Simulation summary

MACE-MPA-0+D3(BJ) (machine-learned potential) predicts that InAlBi2 [F-43m] has a formation energy of 0.14 eV per atom.

PET-OMAD-S (machine-learned potential) predicts that TaWMo₃N₅ [P3m1, no. 156] (remark: without LO-TO splitting) has a highest zone-center phonon of 545 cm⁻¹.

PET-OMat-S (machine-learned potential) gives W₃MoGeSi₇ [Imm2, no. 44] a bulk modulus of 205 GPa.

DFT (PBEsol) gives TiGeSi2N4O2 [P1] (-1.2% uniaxial strain along [010]) a longest distance from O to its first shell of neighbours of 1.794 Å and a mean transverse strain of 0.356 %.

PET-OMAD-S (machine-learned potential) predicts that Pb9Si [R3m] has a bulk modulus of 31 GPa.

DFT (PBE) gives Cr₃GaO [Pm3̄m, no. 221] a formation energy of -0.31 eV per atom.

DFT-LDA predicts that TaSi3C4 [P3m1] has a density of states within about 0.4 eV of the Fermi level of 0.159 states/eV per atom.

DFT (PBEsol) gives anatase-type ZrO2 [I41/amd] (-1% biaxial strain in the (001) plane) a lowest optical phonon at the zone centre (negative if imaginary) of 109.9 cm⁻¹, a mean electronic relative permittivity of 4.466, a long-wavelength refractive index (mean over directions) of 2.113 and a birefringence (extraordinary less ordinary index) of -0.051. In the lab, unstrained ZrO2 (baddeleyite, P21/c) shows a size of the birefringence of 0.07 (single crystal, at 589 nm). In the lab, unstrained ZrO2 (phase not stated) shows an electronic permittivity of 4.8 (refractive index squared) and a refractive index of 2.13.

DFT (PBE) gives CdHgTe2 [P3m1] (+0.5% uniaxial strain along [11-20]) a volume of 37.2 Å³ per atom.

revPBE predicts that GeSi₁₁ [P4̄m2, no. 115] has a hole mass (harmonic mean over directions) of 0.207 m_e.

DFT (PBEsol) predicts that Pb₂SeTe [C2/m, no. 12] (P2/m atomic arrangement with 50% mixed pairs) has a volume of 30.6 Å³ per atom.

vdW-DF2 predicts that MgPbSe₂ [P3m1, no. 156] has a formation energy of -0.97 eV per atom.

DFT (PBE) gives V₄InC₃ [P6₃/mmc, no. 194] ((0001) in-plane biaxial strain of +4.5%) a volume of 11.8 Å³ per atom.

DFT (PBEsol) gives Fe₄Se₃Te [Pmm2, no. 25] ((001) in-plane biaxial strain of +2%) a longest distance from Fe to its first shell of neighbours of 2.596 Å and a strain normal to the (001) plane of -1.397 %.

MACE-MPA-0 (machine-learned potential) predicts that NiPO₄ [P3₁21, no. 152] has a volume of 14.3 Å³ per atom.

rev-vdW-DF2 gives ReSSe [P6₃mc, no. 186] (under an applied pressure of 1 GPa) a density of states within about 0.2 eV of the Fermi level of 0.735 states/eV per atom.